DFT results

Formula  System  Theory  Remark  Segregation energy from a substitutional site in bulk Al3Sc (negative if bound) (most stable site) [eV]
Ti substituting for Sc at the Σ3 (112)[1-10] symmetric tilt grain boundary in L1_2 Al<sub>3</sub>Sc  one impurity atom per 1.64 nm²  GGA-PBEsol  not checked against measurements  -0.44